RPBE + a Boltzmann size-effect model run on Lu2Au2In (#127), (111) single crystal, in-plane transport perpendicular to [10-1], fully diffuse surface scattering (p = 0) (remark: not checked against measurements; its bulk resistivity comes from a calculation that missed its lab check; the phonons aren't converged; the lattice has imaginary phonons at 295 K in one or more functionals) finished: resistivity at 295 K for a film thickness of 5 nm = 76.9 micro-ohm cm, resistivity at 295 K for a film thickness of 10 nm = 63.5 micro-ohm cm, resistivity at 295 K for a film thickness of 20 nm = 56.9 micro-ohm cm
r²SCAN + a Boltzmann size-effect model run on MoCo2B4 (#71), (111) single crystal, transport along [1-10], fully diffuse surface scattering (p = 0) (remark: not checked against measurements; its bulk resistivity comes from a calculation that missed its lab check) finished: resistivity at 295 K for a film thickness of 5 nm = 24.2 micro-ohm cm, resistivity at 295 K for a film thickness of 10 nm = 17.0 micro-ohm cm, resistivity at 295 K for a film thickness of 20 nm = 13.2 micro-ohm cm
r²SCAN + a Boltzmann size-effect model run on CaAg2 (#74), (101) single crystal, transport along [11-1], fully diffuse surface scattering (p = 0) (remark: not checked against measurements; its bulk resistivity comes from a calculation that missed its lab check) finished: resistivity at 295 K for a film thickness of 5 nm = 23.5 micro-ohm cm, resistivity at 295 K for a film thickness of 10 nm = 16.4 micro-ohm cm, resistivity at 295 K for a film thickness of 20 nm = 12.4 micro-ohm cm
r²SCAN + a Boltzmann size-effect model run on LaCu2Si2 (#139), (101) single crystal, transport along [010], fully diffuse surface scattering (p = 0) (remark: not checked against measurements; its bulk resistivity comes from a calculation that missed its lab check) finished: resistivity at 295 K for a film thickness of 5 nm = 32.7 micro-ohm cm, resistivity at 295 K for a film thickness of 10 nm = 23.2 micro-ohm cm, resistivity at 295 K for a film thickness of 20 nm = 18.0 micro-ohm cm
RPBE + a Boltzmann size-effect model run on WPt2 (#71), monocrystalline, zero surface specularity, mean over crystallographic orientations (remark: not checked against measurements; its bulk resistivity comes from a calculation that missed its lab check) finished: resistivity at 295 K for a film thickness of 5 nm = 37.5 micro-ohm cm, resistivity at 295 K for a film thickness of 10 nm = 30.7 micro-ohm cm, resistivity at 295 K for a film thickness of 20 nm = 27.1 micro-ohm cm, resistivity at 295 K for a film thickness of 50 nm = 25.1 micro-ohm cm